DFT results

CuAl7 (C2/m), neutral Al vacancy (site 2 of 4), 32-atom cell | PBEsol | density of states within about 0.4 eV of the Fermi energy 0.388 states/eV per atom
Ga2AlAs3 (No. 156), neutral As_i, 24 atoms/cell | LDA (remark: doubtful: the moment doesn't fit the electron count, so bands are partly filled on this k-mesh) | total spin moment per cell 0.527 μ_B | maximum spin magnetic moment on a single atom 0.116 μ_B
MoCoGe (No. 157) | PBE | length of lattice vector a 6.089 angstrom | unit cell dimension c 3.821 angstrom
θ-Al2O3 (C2/m), (100) surface, 5.7 Å film | HSE06@PBE | electron affinity (EA) 2.26 eV; vs expt.: Al2O3 (phase not stated): electron affinity 1.92 eV